DFT results

## barium palladium phosphide (Ba₂Pd₁₂P₇) (No. 147)
r2SCAN meta-GGA results
volume: 17 A^3/atom

## indium zirconium telluride (InZrTe₂) (No. 164)
r2SCAN+rVV10 results
volume: 30 A^3/atom

## Zr₅O₂N₅ (No. 8)
r2SCAN meta-GGA results
formation energy: -2.3 eV per atom

## Y2ScAlO6 (P21/c)
r2SCAN meta-GGA results
computed minimum direct band gap: 5.25 eV